Formula, Theory, Remark, Result
TiGe₂(111) contact to Ga₂Te₅(101), r2SCAN+rVV10 with HSE06 band edges, this method failed a lab check: a barrier's change between two metals on one substrate, Φ_Bn 0.66 eV; Φ_Bp 0.83 eV
Pa-3 PdAs2(111) on P-3m1 SrZn2As2(0001), r2SCAN+rVV10, -, minimum distance across the interface d_min 2.44 Å; interfacial dipole 0.28 eV
HfB₂(101̄1)/TaRuSb(110) interface, r2SCAN+rVV10, this method failed a lab check: work of separation, work of separation 3.28 J/m^2
R-3m Bi(0001) on Pm-3m LuMg(111), r2SCAN+rVV10, -, work of separation 2.22 J/m^2; minimum distance across the interface d_min 2.93 Å; work function of the film minus that of the substrate 1.18 eV